Within PBEsol, the band of the C-H stretch of CH3 bonded to N (the 2nd highest in wavenumber of 4 such; 4 modes per cell) at the reacting site after the step Ti(NMe2)4 → Ti(NMe2)3* + NMe2* on Ru(0001) (clean) (1.0 nm² per periodic cell) (remark: the product may have lower forms) is found to have a mean bond length ⟨r⟩ of the stretching bonds of 1.113 angstrom.